DFT results

DFT (r2SCAN) predicts that HfTiC (Pmmn, #59) has a nearest neighbours (Ti–C) of 2.14 Å and a nearest neighbours (Hf–C) of 2.22 Å.
DFT (r2SCAN) predicts that RuInSn (P4/nmm) has a nearest neighbours (Ru–Sn) of 2.73 Å and a nearest neighbours (Ru–In) of 2.80 Å.
DFT (r2SCAN) gives Fe2RhPt (P4/mmm, #123) a nearest neighbours (Fe–Pt) of 2.63 Å and a nearest neighbours (Fe–Rh) of 2.63 Å.
r2SCAN+U gives MgV3O4F4 (Pm, #6) a nearest neighbours (V–O) of 1.85 Å and a nearest neighbours (Mg–F) of 1.97 Å.
DFT (r2SCAN) predicts that SrRh3Cu2 (P6/mmm) has a nearest neighbours (Rh–Cu) of 2.56 Å and a nearest neighbours (Sr–Cu) of 3.07 Å.
DFT (r2SCAN) predicts that Mn4AuGaN2 (P-6m2, #187) has a nearest neighbours (Mn–N) of 2.06 Å, a nearest neighbours (Mn–Ga) of 2.72 Å and a nearest neighbours (Mn–Au) of 2.80 Å.
r2SCAN+rVV10 predicts that Ca3Pb5Br16 (Cm, #8) has a nearest neighbours (Ca–Br) of 2.88 Å and a nearest neighbours (Pb–Br) of 2.99 Å.
r2SCAN+rVV10 predicts that Y3SbAs2 (Immm, #71) has a nearest neighbours (Y–As) of 2.89 Å and a nearest neighbours (Y–Sb) of 2.98 Å.
DFT (r2SCAN) gives CsAsP2O8 (R-3) a nearest neighbours (P–O) of 1.48 Å, a nearest neighbours (As–O) of 1.82 Å and a nearest neighbours (Cs–O) of 3.10 Å.
DFT (r2SCAN) gives Ca2LaRuO6 (P21/c) a nearest neighbours (Ru–O) of 1.94 Å, a nearest neighbours (Ca–O) of 2.32 Å and a nearest neighbours (La–O) of 2.32 Å.
DFT (r2SCAN) predicts that BaPdZn3 (Cmcm, #63) has a nearest neighbours (Pd–Zn) of 2.56 Å, a nearest neighbours (Zn–Zn) of 2.66 Å and a nearest neighbours (Ba–Zn) of 3.22 Å.
DFT (r2SCAN) predicts that Fe4Co2GeSi (P-4m2, #115) has a nearest neighbours (Co–Si) of 2.42 Å, a nearest neighbours (Fe–Co) of 2.42 Å, a nearest neighbours (Fe–Fe) of 2.42 Å and a nearest neighbours (Fe–Ge) of 2.45 Å.
r2SCAN+rVV10 gives Na2PuBr5 (Cmcm, #63) a nearest neighbours (Pu–Br) of 2.79 Å and a nearest neighbours (Na–Br) of 2.87 Å.
DFT (r2SCAN) predicts that ZrPt5Au2 (Fmmm, #69) has a nearest neighbours (Pt–Au) of 2.82 Å, a nearest neighbours (Pt–Pt) of 2.82 Å and a nearest neighbours (Zr–Pt) of 2.82 Å.
r2SCAN+rVV10 predicts that C18H8BrClF2O3 (P-1, #2) has a nearest neighbours (C–H) of 1.08 Å, a nearest neighbours (C–O) of 1.22 Å, a nearest neighbours (C–F) of 1.34 Å, a nearest neighbours (C–C) of 1.37 Å, a nearest neighbours (C–Cl) of 1.74 Å and a nearest neighbours (C–Br) of 1.90 Å.
DFT (r2SCAN) predicts that Mn5Ru6Ge (Cmmm, #65) has a nearest neighbours (Mn–Ru) of 2.58 Å and a nearest neighbours (Ru–Ge) of 2.58 Å.
DFT (r2SCAN) predicts that PuAl4 (Imma, #74) has a nearest neighbours (Al–Al) of 2.61 Å and a nearest neighbours (Pu–Al) of 3.04 Å.
r2SCAN+rVV10 gives HgAsP (C2, #5) a nearest neighbours (P–P) of 2.25 Å, a nearest neighbours (As–P) of 2.37 Å and a nearest neighbours (Hg–Hg) of 2.79 Å.
DFT (r2SCAN) predicts that Na2YOsO6 (P21/c) has a nearest neighbours (Os–O) of 1.87 Å, a nearest neighbours (Y–O) of 2.22 Å and a nearest neighbours (Na–O) of 2.38 Å.
DFT (r2SCAN) gives La2PdCuGe2 (P-6m2, #187) a nearest neighbours (Cu–Ge) of 2.49 Å, a nearest neighbours (Pd–Ge) of 2.49 Å and a nearest neighbours (La–Pd) of 3.26 Å.
DFT (r2SCAN) gives Cs2Pt(CN)4 (Imma, #74) a nearest neighbours (C–N) of 1.16 Å, a nearest neighbours (Pt–C) of 1.98 Å and a nearest neighbours (Cs–N) of 3.17 Å.
DFT (r2SCAN) gives Ca2Pd3Ga4Sn (P-4m2, #115) a nearest neighbours (Pd–Ga) of 2.46 Å, a nearest neighbours (Ga–Sn) of 2.70 Å and a nearest neighbours (Ca–Ga) of 3.22 Å.
DFT (r2SCAN) predicts that Ba2Cu2In (Cmmm, #65) has a nearest neighbours (Cu–Cu) of 2.49 Å, a nearest neighbours (Cu–In) of 3.33 Å and a nearest neighbours (Ba–Cu) of 3.34 Å.
DFT (r2SCAN) gives Sr11Ca4 (P42/mnm, #136) a nearest neighbours (Sr–Sr) of 3.84 Å, a nearest neighbours (Ca–Ca) of 3.85 Å and a nearest neighbours (Sr–Ca) of 3.97 Å.